{"formula": "LaAl2Si2", "sg": "P-3m1", "case": "+3% biaxial strain in the (0001) plane, other dimensions held", "xc": "PET-MAD-S 1.6 (machine-learned potential)", "E_strain [meV per atom]": 19.84, "average in-plane normal stress (+ tensile, − compressive) [GPa]": 4.524}
{"formula": "Sc2O2S", "sg": "P-3m1", "xc": "PBEsol on HSE06 bands with spin–orbit coupling", "electron mobility (directional average, 300 K) [cm²/Vs]": 61.80, "basal-plane component of the electron mobility tensor at 300 K [cm²/Vs]": 68.07, "c-axis electron mobility μn (300 K) [cm²/Vs]": 49.25, "hole mobility at 300 K averaged over x, y and z [cm²/Vs]": 25.85, "hole mobility within the (001) plane at 300 K [cm²/Vs]": 37.60, "μh along c at 300 K [cm²/Vs]": 2.346}
{"formula": "Pt5S3Se5Te2", "sg": "P3m1", "case": "at 4 GPa", "xc": "rVV10", "average volume per atom [A^3/atom]": 20.4}
{"formula": "Co2RuSi2", "sg": "No. 139", "case": "biaxial ε∥ = +2%, (001) plane", "xc": "r2SCAN meta-GGA", "lowest zone-center optical phonon frequency (negative if imaginary) [1/cm]": 22.71}